{"formula": "Sn₂PbTe₃", "sg": "P6₃22, No. 182", "xc": "LAK", "remark": "doubtful: the cell and its end members may not have kept one structure", "energy of mixing from PbTe and SnTe in the P63/mmc structure [meV/atom]": 3.507}